[ωB97X-D3(BJ)] the reactant complex of the gas-phase protolysis Al(CH3)ClF + HF → AlClF2 + CH4, singlet: Al-C internuclear distance for the bond broken in going from reactants to products = 1.93 Å, bond order (Mayer) of the Al–C bond broken on going from reactants to products = 1.12, H-F internuclear distance for the bond broken in going from reactants to products = 0.96 Å, bond order (Mayer) of the H–F bond broken on going from reactants to products = 0.85, Al-F internuclear distance for the bond formed in going from reactants to products = 2.03 Å, Al-F Mayer bond order (bond formed by the reaction) = 0.37
[ωB97X-D3(BJ)] SiH2(CH3)2 + AlH3 → SiH3CH3 + AlH2(CH3) TS (ligand exchange, gas phase), on the S = 0 spin surface: length of the forming Al–C bond = 2.06 Å, Mayer bond order between the bond-forming Al and C atoms = 0.65